First-principles data

Ge2 O4 Sn1 (space group P42/mbc), at a temperature of 600 K / DFT-r2SCAN / κL along a in a single 100 nm grain: 2.5 W/m·K / single-grain lattice thermal conductivity κl (b axis, 100 nm grain): 2.5 W/m·K / κL ∥ c (within one 100 nm grain): 4.0 W/m·K
monoclinic lanthanum scandium borate (space group C2/c) / DFT-r2SCAN / lanthanum phonon band centre: 118 cm^-1 / scandium phonon band centre: 285 cm^-1 / boron phonon band centre: 894 cm^-1 / oxygen phonon band centre: 489 cm^-1